At the r2SCAN+rVV10 level, Al3AsS3 (C2221) shows a density of 2.72 g/cm³, an energy above the convex hull of competing phases of 39 meV/atom and an E_coh per atom of 4.39 eV per atom.